Simulation summary

| Crystal | Case | Theory | Remark | Result |
|---|---|---|---|---|
| non-crystalline In-Zn oxide of metal composition In:Zn = 1:5 | Zn atom (bonded to 4 O at 1.96 to 2.01 Å), defect-free, melt-quenched sample 2 | r2SCAN | such values missed their lab check; a learned potential made the glass; the sign means little, as η is near 1 | ⁶⁷Zn quadrupolar coupling constant C_Q 14.9 MHz; electric field gradient asymmetry parameter 0.95 |
| gaseous Se(SiMe3)F | name: fluoro(trimethylsilyl)selenium | binary-encounter-Bethe (BEB) theory on Hartree-Fock orbitals with an ωB97M-V threshold | not checked against measurements | electron-impact total ionization cross section (TICS) at 70 eV 16.2 Å²; electron-impact total ionization cross section (TICS) at 100 eV 15.7 Å²; electron-impact total ionization cross section (TICS) at 200 eV 12.4 Å²; electron-impact total ionization cross section (TICS) at 500 eV 7.23 Å²; electron-impact total ionization cross section (TICS) at 1000 eV 4.38 Å² |